Computed values

Task: estimate the r2SCAN result for AuCu2Sc [Pmmn].
Answer: mean atoms-in-molecules (AIM) basin volume for Sc 10.2 Å3, mean atoms-in-molecules (AIM) basin volume for Cu 14.3 Å3 and mean atoms-in-molecules (AIM) basin volume for Au 22.0 Å3

Q: What does r2SCAN give for V7Ga3H2 [Cmmm]?
A: The mean atoms-in-molecules (AIM) basin volume for V is 11.5 Å3, the mean atoms-in-molecules (AIM) basin volume for Ga is 16.8 Å3 and the mean atoms-in-molecules (AIM) basin volume for H is 4.1 Å3.

Q: What does r2SCAN give for PaNi2Cs2S4 [C2/m]?
A: The mean atoms-in-molecules (AIM) basin volume for Cs is 33.7 Å3, the mean atoms-in-molecules (AIM) basin volume for Ni is 12.8 Å3, the mean atoms-in-molecules (AIM) basin volume for Pa is 18.9 Å3 and the mean atoms-in-molecules (AIM) basin volume for S is 25.8 Å3.

Q: What does r2SCAN give for Sr2ScSbO6 [I4/m]?
A: The mean atoms-in-molecules (AIM) basin volume for Sr is 16.2 Å3, the mean atoms-in-molecules (AIM) basin volume for Sc is 8.1 Å3, the mean atoms-in-molecules (AIM) basin volume for Sb is 8.5 Å3 and the mean atoms-in-molecules (AIM) basin volume for O is 13.5 Å3.

Task: estimate the r2SCAN result for Ni3La4C5 [C2/m].
Answer: mean atoms-in-molecules (AIM) basin volume for La 22.3 Å3, mean atoms-in-molecules (AIM) basin volume for Ni 16.4 Å3 and mean atoms-in-molecules (AIM) basin volume for C 12.8 Å3

Task: estimate the r2SCAN result for MoNbC [Fdd2].
Answer: mean atoms-in-molecules (AIM) basin volume for Nb 14.0 Å3, mean atoms-in-molecules (AIM) basin volume for Mo 15.2 Å3 and mean atoms-in-molecules (AIM) basin volume for C 10.3 Å3

Task: estimate the r2SCAN+rVV10 result for C15H15F3N2O2S [P-1].
Answer: mean atoms-in-molecules (AIM) basin volume for C 8.7 Å3, mean atoms-in-molecules (AIM) basin volume for H 5.9 Å3, mean atoms-in-molecules (AIM) basin volume for O 15.2 Å3, mean atoms-in-molecules (AIM) basin volume for N 13.2 Å3, mean atoms-in-molecules (AIM) basin volume for S 30.9 Å3 and mean atoms-in-molecules (AIM) basin volume for F 15.7 Å3

Task: estimate the r2SCAN+rVV10 result for C18H17Cl2NO5 [P1].
Answer: mean atoms-in-molecules (AIM) basin volume for C 9.6 Å3, mean atoms-in-molecules (AIM) basin volume for H 6.2 Å3, mean atoms-in-molecules (AIM) basin volume for O 15.6 Å3, mean atoms-in-molecules (AIM) basin volume for N 7.3 Å3 and mean atoms-in-molecules (AIM) basin volume for Cl 30.0 Å3